## InGaS2, neutral S vacancy (next to 3 In) in a sheet, 36-atom cell
r2SCAN meta-GGA results
remark: doubtful
E_vac − E_VBM: 6.08 eV

## Ag₆InSn (space group P4/mmm)
r2SCAN meta-GGA results
electronic DOS in a window of about ±0.4 eV centered on the Fermi energy: 0.293 states/eV per atom

## Al₈As₇Sb (space group Pm), neutral Sb antisite on the As site (site 6 of 7), 32-atom cell, chemical potentials of the pure elements
DFT-LDA results
remark: doubtful: it includes the strain energy of another functional's geometry
formation energy E_f: 0.78 eV

## B2 CoFe (space group Pm3̄m), Ga incorporated on the Fe sublattice, sublattice concentration 1/16
GGA-PBEsol results
electronic DOS in a window of about ±0.4 eV centered on the Fermi energy: 0.681 states/eV per atom
electron spin polarization in an energy window around EF: -49.35 %
net magnetic moment of the simulation cell (spin only): 67.92 Bohr magnetons
maximum spin magnetic moment on a single atom: 2.752 Bohr magnetons

## AlAg3 (space group Pm-3m)
MACE-MPA-0 (machine-learned potential) results
volume per atom: 17.2 Å³ per atom

## Pb3CdTe4 (space group R-3m), neutral Pb-on-Te antisite (next to 6 Pb), 32-atom cell
GGA-PBEsol results
average outward relaxation of the first-neighbor shell around the defect: -0.043 Å
maximum host-atom displacement: 0.051 Å

## (001) WGe surface (space group P2₁3), thickness t = 10.0 Å
GGA-PBE results
electronic DOS in a window of about ±0.2 eV centered on the Fermi energy: 0.546 states/eV per atom

## TaWMoP₃ (space group P3m1), neutral Ta antisite on the Mo site, 24-site supercell
GGA-PBEsol results
average outward relaxation of the first-neighbor shell around the defect: 0.024 Å
maximum host-atom displacement: 0.025 Å

## L12 AlCu₃ (space group Pm3̄m)
GGA-PBE results
E_f: -0.18 eV per atom
experiment: AlCu3 (phase not stated): formation enthalpy -16.8 kcal/mol (298 K)

## NbSiC2 (space group P63mc)
GGA-PBE results
electronic DOS in a window of about ±0.2 eV centered on the Fermi energy: 0.417 states/eV per atom

## (110) SrPdCdGa₂ surface (space group P4/nmm), thickness t = 6.6 Å
GGA-PBEsol results
surface formation energy: 0.97 J/m^2

## TiTaRu₄Al₂ (space group P4/mmm)
GGA-PBEsol results
remark: doubtful
electronic DOS in a window of about ±0.4 eV centered on the Fermi energy: 0.463 states/eV per atom